Computed values

Compound & Space group & System & Functional & Formation energy [eV per atom] \\
\hline
ZrIr & Pnma, No. 62 & - & r2SCAN meta-GGA & -0.95 \\
Ca2YRe2Co2Si4 & I-4m2 & - & r2SCAN meta-GGA & -0.47 \\
Hf2Ti2C3 & C2/m, No. 12 & - & r2SCAN meta-GGA & -0.91 \\
NiRu3IrPt2 & Pnma, No. 62 & - & r2SCAN meta-GGA & 0.01 \\
NiCu6Zn8 & Pm-3m, No. 221 & - & r2SCAN meta-GGA & -0.08 \\
Na2IrN & P3_112, No. 151 & - & r2SCAN meta-GGA & -0.18 \\
InGaSb2 & Pna21 & - & r²SCAN+rVV10 & -0.19 \\
Ca7CdZn16Sb16 & C2/m & - & HSEsol & -0.48 \\
Mg4SnAs4 & P-43m, No. 215 & - & r²SCAN+rVV10 & -0.42 \\
CsAg2VO4 & I-42d, No. 122 & - & r²SCAN+rVV10 & -1.57 \\
Y2NiSi3 & Fddd, No. 70 & - & DFT (PBEsol) & -0.93 \\
Sc2RuPt & Fm-3m, No. 225 & - & r2SCAN meta-GGA & -1.02 \\
Zn24Be7SiTe32 & P-43m, No. 215 & - & HSEsol & -0.51 \\
Ca4TiN4 & P-1, No. 2 & - & r²SCANh & -1.35 \\
NaCrV4O12 & P-1 & - & r²SCAN+U & -2.34 \\
Ga4C3 & R-3m & - & r2SCAN meta-GGA & 0.46 \\
ordered Ta0.25Nb0.75N & P-6m2, No. 187 & - & r2SCAN meta-GGA & -1.34 \\
Nb3Ag & P4/nmm & - & r2SCAN meta-GGA & 0.08 \\
NaTlV2O4(PO4)2 & P-1, No. 2 & - & HSE06 hybrid DFT & -2.10 \\
CsTa3W4SnSb2 & C2/m, No. 12 & - & r²SCAN+rVV10 & -0.14 \\
Rb2LiSc5Ta2W6O32 & P2, No. 3 & - & HSE06 hybrid DFT & -2.70 \\
zavaritskite (bismuth oxyfluoride) & - & - & r²SCAN+D4 & -1.99 \\
KHTe2O6F2 & P1, No. 1 & - & r²SCAN+rVV10 & -1.47 \\
Mo3Au2N2 & P-3m1, No. 164 & - & r2SCAN meta-GGA & -0.21 \\
Na2Y7 & P-3m1 & - & r²SCAN+rVV10 & 0.06 \\
V2W2O11 & Pbam, No. 55 & - & r2SCAN meta-GGA & -2.29 \\
Ca2Pb2Mg2WTeO12 & P1, No. 1 & - & r²SCAN+rVV10 & -2.37 \\
Cs11Sb3O13 & P1, No. 1 & - & r2SCAN meta-GGA & -1.60 \\
Sb4Te3Se6 & P-3m1, No. 164 & - & r²SCAN+rVV10 & -0.16 \\
cubic dinitrogen tetroxide & Im-3, No. 204 & - & r²SCAN+rVV10 & -0.23 \\
LiTeOF5 (lithium teflate) & C2/m, No. 12 & - & r2SCAN meta-GGA & -2.19 \\
Pt2Ga3 & P-3m1 & no spin & r2SCAN meta-GGA & -0.64 \\